DFT results

r2SCAN gives the Tl_Cd defect in wurtz-stannite Cu2CdSiSe4 (1 out of 4) a computed largest gap near EF of 0.848 eV and a computed energy gap between occupied and unoccupied states of 0.000 eV.

LDA gives the (100) surface of potassium palladium hydride KPdH in Cmcm (thickness t = 5.4 Å) a conduction band minimum below the vacuum level of 2.21 eV.

r2SCAN predicts that the (110) surface of intermetallic Ti2Pd3 in Cmcm (thickness t = 4.4 Å) has an electronic density of states near the Fermi level (within about 0.2 eV) of 1.056 states/eV per atom.

GW (G₀W₀@PBE) gives the (010) surface of ordered In0.2Al0.8As0.4Sb0.6 in Cm (thickness t = 4.3 Å) a computed bandgap energy of 2.69 eV.

r2SCAN predicts that the (100) surface of intermetallic IrCu in C2/m (thickness t = 17.1 Å) has an electronic density of states near the Fermi level (within about 0.2 eV) of 1.145 states/eV per atom.

LDA gives the neutral V_Sc defect (site 2 of 4) in yttrium scandium nitride YScN2 in Pmm2 (32-atom supercell) a computed largest gap near EF of 0.291 eV and a computed energy gap between occupied and unoccupied states of 0.000 eV.

r2SCAN gives the As_S defect (site 1 of 6) in TaMoS3Te in Pm (1 out of 12) (remark: doubtful: it includes the strain energy of another functional's geometry) a substitutional energy of 1.77 eV.

optB88-vdW gives the (100) surface of intermetallic BaMg2AgGa in I4mm (thickness t = 4.7 Å) a work function Φ of 2.91 eV.